Calculated properties

C14H18Br2At2N2 (space group P-1), +1.5% [100] uniaxial strain, lateral dimensions fixed by HSE06 (remark: doubtful) => electron effective mass 2.80 m_e
CsKTeF6 (space group P312) by PBEsol => theoretical minimum vertical band gap 4.202 eV
Cu4I3Cl (space group P-43m), -1.5% biaxial strain in the (001) plane, other dimensions held by r2SCAN => average distance from each atom to its closest neighbor 2.437 angstrom, minimum first-shell coordination distance d_min of Cl 2.357 angstrom, distance from Cl to its farthest first-shell neighbor 2.357 angstrom
Sc4BSb2 (space group I4/mmm) by r2SCAN => formation energy from the elements -0.89 eV per atom